Computed values

At the optB88-vdW on rev-vdW-DF2 geometries level, an ordered monolayer of the carboxylic acid C12H24O2 (R-COOH → RCOO* + ½ H2, R = undecyl) on Mo(110) (clean surface) (remark: this kind of calculation missed its lab check; at one density or more, a carboxylate has bent over, and binds through its carbon too) shows a SAM packing density with the lowest energy per adsorbate (3.58 vs 4.09 vs 4.77) of 3.58 molecules/nm².
At the r2SCAN level, a Ga atom (bonded to 5 O; 3.88 Å from the defect) at interstitial H (charge -1; as H on metal; nearest metals In at 2.1 Å, In at 2.1 Å, Zn at 2.7 Å, Ga at 2.7 Å and In at 2.7 Å) in amorphous InGaZnO4 (remark: such values missed their lab check; a learned potential made the glass; usually not the lowest form at this charge; the sign means little, as η is near 1) shows a C_Q(⁷¹Ga) of -20.0 MHz and an asymmetry parameter η of the electric field gradient tensor of 0.90.
At the HSE06 ΔSCF on r2SCAN+rVV10 geometries level, a C atom (in C4F5; bonded to F and C, and to N of the surface) of reacted hexafluorobutadiene (split into C4F5 (on N) and F (on Si)) on amorphous Si3N4 bearing 4.3 NH2 groups and 4.3 NH groups per square nanometer (surface coverage 0.86 nm⁻²) (remark: not checked against measurements; one small patch, and a learned potential made the glass; the surface is metastable, as it has a lower form; other products may be lower) shows a chemical shift ΔEb of the carbon 1s binding energy relative to carbon bonded to 2 fluorine atoms and to carbon in C4F6 vapour of -3.95 eV.
At the ωB97M-V//r2SCAN+rVV10 level, the reaction Al(CH3COO)3* + 3 H* (on O) → Al vacancy holding 3 H + Al(CH3COO)3(g) at a top Al atom (originally bonded to 3 O) on bare α-Al2O3(0001) (1.37 nm² cell) (remark: not checked against measurements; a state may be metastable) shows an energy change on desorption of the etch product of 6.19 eV.
At the harmonic transition-state theory on RPBE//rev-vdW-DF2 level, the reaction MoOCl4* → MoOCl3* + Cl* on Mo/N-terminated β-Mo2N(001) (remark: it probably has a faster way to split) shows a log10 k_fwd (s⁻¹) at 200 °C of 11.9, a log10 k_fwd (s⁻¹) at 300 °C of 12.1, a log10 k_fwd (s⁻¹) at 400 °C of 12.2, a log10 of the reverse rate constant in s⁻¹ at 300 °C, per site at unit coverages of 5.1 and a log10 of the reaction probability per gas-surface collision at 300 °C of 0.0.
At the r2SCAN level, Pca2₁ HfO2 with 6.25% Sr on cation sites, compensated by vacancies on 3.12% of O sites ((111) film, +2% biaxial strain, one Hf30Sr2O62 SQS) (remark: not checked against measurements; the polar phase is strongly distorted) shows a computed Eg (counting any defect levels) of 4.5 eV.
At the HISS level, As_{Si}-Va_{O} in alpha-quartz SiO2 (space group #154) (net spin moment: 0 μB for charge +1, 1 μB for charge 0, metastable defect configuration for charge 0) (remark: one vibration describes it poorly; from an extrapolated curve; such values missed their lab check) shows a Huang–Rhys factor in charge state 0, starting from the geometry of charge state +1 of 210.
At the HSE06 ΔSCF level, a Si atom (bonded to 3 Si at 2.35 to 2.37 Å; 0.0 Å from the defect's centre; 0.4 Å into the Si from the Si/SiO2 interface at the channel's lower face) at a Si dangling bond (backed by three Si) (charge -1; 0.4 Å into the Si from the Si/SiO2 interface at the channel's lower face) in a stack of HfO2/SiO2/Si(001) stack with Al doping in the dielectric (remark: atoms' shifts narrowly missed their lab check; one small model of the interface; the frozen core made Si's shifts 12% too large in test molecules) shows a Si 2p binding energy shift with respect to the same atom without the defect of -1.47 eV.
According to r2SCAN, dual cation-doped m-ZrO2 (P21/c) with Gd on 12.5% and Ge on 6.25% of cation sites and charge-compensating vacancies on 3.12% of O sites (fully relaxed Zr26Gd4Ge2O62 supercell, one special quasi-random structure) has an average clamped static dielectric constant of 19.6, a lowest principal static dielectric constant at constant strain of 17.1, an ε2^S (static, ε1^S ≤ ε2^S ≤ ε3^S, principal values) of 20.1 and a maximum principal value of the clamped static dielectric tensor (constant strain) of 21.8.
According to r2SCAN on HSE06 geometries, Va_{Ge} in α-Ge (at the measured lattice, charge -1, spin 1/2, about Cs symmetry, nucleus: Ge with 4 Ge at 2.45 to 2.47 Å, 4.21 Å from the atom with the most spin) (remark: probably depends on the cell's size; sensitive to the k-mesh; rough, as it's sensitive to the k-mesh; the isotropic part lacks core polarization) has an isotropic ⁷³Ge hyperfine constant of -9.21 MHz and a b(⁷³Ge) (hyperfine tensor with A∥ = a + 2b) of -2.06 MHz.
At the ωB97M-V//ωB97X-D3(BJ) level, the dissociative attachment process e + AsFCl2 → F⁻ + AsCl2 in the gas phase (remark: not checked against measurements) shows a thermochemical threshold Eth(0 K) of 1.18 eV.
At the r2SCAN+rVV10 level, AlCl3 adsorbate on a clean In0.5Ga0.5As(110) substrate (0.69 intact molecules per nm²) (remark: the alloy is an ordered stand-in) shows an E_def,surf of 0.45 eV, an adsorbate contribution to the deformation energy of 1.06 eV, an interaction energy of adsorbate and substrate frozen in their adsorbed geometries of -3.69 eV, an Ec^nl contribution to E_ads of -0.35 eV, a change in vibrational zero-point energy (ZPE) due to adsorption of 0.02 eV and a highest normal-mode wavenumber of the adsorbate in the harmonic approximation of 538 cm⁻¹.
At the r2SCAN level, a Zn atom (bonded to 4 O at 1.96 to 2.08 Å) in In-Ga-Zn oxide (amorphous, 4:1:1 metal atomic ratio) (no defects, quench #3) (remark: such values missed their lab check; a learned potential made the glass; the sign means little, as η is near 1) shows a ⁶⁷Zn quadrupole coupling constant (C_Q) of 12.8 MHz and an asymmetry parameter η of the electric field gradient tensor of 0.94.
At the PBEsol level, a single F adatom on Cu(111) (remark: not checked against measurements) shows an energy of adsorption from the free atom (negative for stable adsorption) of -4.133 eV.
According to r2SCAN, TiN (space group #225) (under uniaxial tension along [211], all other stress components relaxed) has a Ti-N bond length (most elongated bond of this type) under a tensile strain of 12.5% of 2.307 Å, a Ti-N bond length (most elongated bond of this type) under a tensile strain of 15% of 2.360 Å, a Ti-N bond length (most elongated bond of this type) under a tensile strain of 17.5% of 2.420 Å and a Ti-N bond length (most elongated bond of this type) under a tensile strain of 20% of 2.482 Å.
At the a collision-limit estimate on ωB97M(2)//PBE0-D3(BJ) level, the gas-phase reaction PCl3 → PCl2 + Cl (remark: not checked against measurements) shows a log10 of an upper bound on the high-pressure rate constant in s⁻¹ at 200 °C of -18.0, a log10 of an upper bound on the high-pressure rate constant in s⁻¹ at 300 °C of -11.9 and a log10 of an upper bound on the high-pressure rate constant in s⁻¹ at 400 °C of -7.6.